{"compound": "cubic P", "space_group": "Pm-3m", "method": "r2SCAN meta-GGA", "density of states within about 0.2 eV of the Fermi level [states/eV per atom]": 0.290, "mean Fermi velocity [10⁵ m/s]": 16.57}
{"compound": "tetragonal La4PSe3", "space_group": "I4/mmm", "method": "r2SCAN meta-GGA", "density of states within about 0.2 eV of the Fermi level [states/eV per atom]": 0.489}
{"compound": "cubic BeCu3S4", "space_group": "P-43m", "method": "DFT (PBEsol)", "density of states within about 0.2 eV of the Fermi level [states/eV per atom]": 0.539, "shear modulus (Hill average) [GPa]": 31.16, "Young's modulus (Hill average) [GPa]": 84.41, "elastic constant C11 [GPa]": 126.2, "elastic constant C12 [GPa]": 81.97, "elastic constant C44 [GPa]": 39.23}
{"compound": "purple plague (AuAl2)", "space_group": "Fm-3m", "system": "+2% uniaxial strain along [110]", "method": "DFT-LDA", "density of states within about 0.2 eV of the Fermi level [states/eV per atom]": 0.300, "mean Fermi velocity [10⁵ m/s]": 10.80, "energy relative to the unstrained cell [meV/atom]": 2.187, "uniaxial stress, positive in tension [GPa]": 2.338}
{"compound": "monoclinic Ti5CrSn2O", "space_group": "Cm", "method": "SOGGA", "density of states within about 0.2 eV of the Fermi level [states/eV per atom]": 0.865}
{"compound": "V3Ta2Al", "space_group": "P4/mmm", "method": "optB88-vdW", "density of states within about 0.2 eV of the Fermi level [states/eV per atom]": 0.989}
{"compound": "hexagonal AlSn", "space_group": "P-6m2", "system": "constrained to the InSn lattice", "method": "DFT-LDA", "density of states within about 0.2 eV of the Fermi level [states/eV per atom]": 0.602}
{"compound": "cubic Cd3SnTe4", "space_group": "Pm-3m", "system": "sheared by +1.5% between the [110] and [001] axes", "method": "rSCAN", "density of states within about 0.2 eV of the Fermi level [states/eV per atom]": 0.176, "energy relative to the unstrained cell [meV/atom]": 0.430, "shear stress [GPa]": 0.318}
{"compound": "Au5Zn3", "space_group": "P4/mmm", "system": "+1.5% biaxial strain in the (001) plane, other dimensions held", "method": "HSE06 hybrid DFT", "density of states within about 0.2 eV of the Fermi level [states/eV per atom]": 0.197}
{"compound": "trigonal Mo2Ru3", "space_group": "P3m1", "system": "ε = +1.5% along [0001], all other strain components zero", "method": "r2SCAN meta-GGA", "density of states within about 0.2 eV of the Fermi level [states/eV per atom]": 0.904, "energy relative to the unstrained cell [meV/atom]": 5.162, "uniaxial stress, positive in tension [GPa]": 7.790}
{"compound": "trigonal B3AlNAs3", "space_group": "P3m1", "method": "DFT (PBEsol)", "density of states within about 0.2 eV of the Fermi level [states/eV per atom]": 0.270}
{"compound": "Lu3CP", "space_group": "Cmcm", "system": "on the lattice of Sc3CP", "method": "r2SCAN+SOC", "density of states within about 0.2 eV of the Fermi level [states/eV per atom]": 0.593}
{"compound": "tetragonal Ca5Au4Al", "space_group": "P4/mmm", "method": "WC", "density of states within about 0.2 eV of the Fermi level [states/eV per atom]": 0.677}
{"compound": "monoclinic Y4Co2InGa3", "space_group": "Cm", "system": "uniaxial strain ε = +3% along [010]", "method": "TM", "density of states within about 0.2 eV of the Fermi level [states/eV per atom]": 0.953}
{"compound": "hexagonal Y2SnC", "space_group": "P6_3/mmc", "method": "HISS", "density of states within about 0.2 eV of the Fermi level [states/eV per atom]": 0.213}
{"compound": "RbLiIrCl6", "space_group": "P312", "system": "on the lattice of CsLiIrCl6", "method": "DFT (PBEsol)", "density of states within about 0.2 eV of the Fermi level [states/eV per atom]": 0.766, "spin polarisation near the Fermi level [%]": -74.72, "largest spin moment on one atom [μB]": 0.555}